Within RPBE, a single silver atom on the (0001) face of osmium (remark: the same calculation in r2SCAN+rVV10 missed its lab check on barriers) is found to have a lowest hopping diffusion barrier of 0.071 eV.